| Compound | Functional | Remark | Work function of the parted electrode [eV] | Unrelaxed work of separation [J/m²] |
|---|---|---|---|---|
| film of Zr$_{3}$Ti on amorphous Al$_{2}$O$_{3}$ | r²SCAN | a learned potential made the glass | 3.41 | 3.98 |